According to DFT (PBEsol), Lu2La2S4TeSe (C2, No. 5) (remark: doubtful: the cell and its end members may not have kept one structure) has an energy of mixing from Lu4S4TeSe and La4S4TeSe in the C2/m structure of 26.56 meV/atom.